Crystal & Space group & Functional & Saturation magnetisation μ_0M_s [T] \\
\hline
Cs2KRhOF5 & I4mm & r2SCAN & 0.063 \\